crystal, space group, case, theory, remark, result
otherwise H-covered 3C-SiC(001)-2×1, -, "band of the bend of CH bonded to C and Si (the higher in wavenumber of 2 such; one mode per cell) at the reacting site after the step C2H2(g) → C2H2* (at the two atoms of one dimer (bare Si and bare Si)), 1.5 nm² cell", DFT (PBEsol), the product may have lower forms, harmonic normal-mode frequency 1210 cm-1
α-Al₂O₃, "R3̄c, No. 167", "C_O-C_O, charge -2, C1 symmetry, local vibrational mode: the 2nd highest of 2 found about its light atoms, shared by the defect's C and C", PBEsol at r²SCAN's lattice, "its lab check passed, but had no case like this", mode frequency (harmonic) 949 cm-1
α-cristobalite SiO2(101) with 4.9 single silanols per nm², -, "band of the bend of OH bonded to Hf and Si (one mode per cell) at the reacting site after the step O-H* + HfCl4 → O-HfCl3* + HCl, 1.6 nm² cell", rev-vdW-DF2, such values missed their lab check in r2SCAN+rVV10; the product may have lower forms, harmonic normal-mode frequency 1124 cm-1
gaseous SiOClBr⁺, -, "doublet, cation of: bromochlorooxosilicon", ωB97X-D3(BJ), -, "ω_1 (harmonic, 6 modes in ascending order) 154 cm-1; ω_2 (harmonic, 6 modes in ascending order) 181 cm-1; ω_3 (harmonic, 6 modes in ascending order) 249 cm-1; ω_4 (harmonic, 6 modes in ascending order) 440 cm-1; ω_5 (harmonic, 6 modes in ascending order) 743 cm-1; ω_6 (harmonic, 6 modes in ascending order) 993 cm-1"
c-Si, -, "C_Si-Nᵢ, charge +1, Cs symmetry, local vibrational mode: the 3rd highest of 5, mainly a stretch of Si-C", HSE06 at r²SCAN's lattice, -, "harmonic vibrational frequency (64-site supercell, single k-point) 731 cm-1"
"amorphous Si₂N₂O with 1.7 NH₂/nm², 3.4 OH/nm² and 3.4 NH/nm²", -, "band of the O-H stretch of OH bonded to Si (the higher in wavenumber of 2 such; one mode per cell), in-plane cell area of 1.2 nm²", DFT (PBEsol), "such values missed their lab check in r2SCAN+rVV10; one small patch, and a learned potential made the glass", harmonic normal-mode frequency 3703 cm-1
beta-Si₃N₄, -, "Mg_Si center, charge -2, Cs symmetry, local vibrational mode: the highest of 3, mostly of atoms other than the defect's Mg", RPBE at r²SCAN's lattice, -, mode frequency (harmonic) 1208 cm-1
"hydroxylated monoclinic HfO2(-111), with 2.3 terminal OH and 2.3 bridging OH per nm²", -, "band of the Hf-Cl stretch of Cl bonded to two Hf (one mode per cell) at the reacting site after the step O-H* + O-HfCl3* → (O)2HfCl2* + HCl (earlier: HfCl4 binds at O-H and loses Cl as HCl), 1.3 nm² cell", DFT (PBEsol), such values missed their lab check in r2SCAN+rVV10; the product may have lower forms, harmonic normal-mode frequency 349 cm-1
"TiN(111), with a full layer of O in the places of the next N", -, "band of the symmetric Ti-O stretch of O bonded to three Ti (mixed with the motion of the slab's own bonds; the 3rd highest in wavenumber of 3 such; 2 modes per cell), in-plane cell area of 0.9 nm²", DFT (PBEsol), "such values missed their lab check in r2SCAN+rVV10; an idealized termination; less sure, as it couples to atoms that were held", intensity-weighted band center in the harmonic approximation 304 cm-1
wurtzite GaN, P63mc, "interstitial N, charge +2, C1 but nearly Cs symmetry, local vibrational mode: the 2nd highest of 3, mostly of atoms other than the defect's N, in a phonon gap", PBEsol at r²SCAN's lattice, "its lab check passed, but had no case like this", mode frequency (harmonic) 475 cm-1
monoclinic ZrO₂, "P2₁/c, No. 14", "La_Zr-Hᵢ, charge -2, C1 symmetry, local vibrational mode: the 2nd highest of 3", PBEsol at r²SCAN's lattice, -, "harmonic vibrational frequency (72-site supercell, single k-point) 1220 cm-1"
hydroxylated wurtzite ZnO(0001) (5.6 bridging OH/nm²), -, "band of the antisymmetric deformation of CH3 bonded to Si (6 modes per cell) at the reacting site after the step O-H* + SiMe3(NMe2) → O-SiMe3* + HNMe2, in-plane cell area of 1.1 nm²", rev-vdW-DF2, such values missed their lab check in r2SCAN+rVV10; the slab has an unscreened polarization field; the product may have lower forms, intensity-weighted band center in the harmonic approximation 1409 cm-1